Computed values

crystal, symmetry, system, functional, remark, defect formation enthalpy ΔHf [eV]
Ga5AlN6, #6, "neutral gallium vacancy (VGa) (site 5 of 5), 24-atom host supercell, chemical potentials taken from the elemental phases", r2SCAN+D3(BJ), doubtful: it includes the strain energy of another functional's geometry, 7.3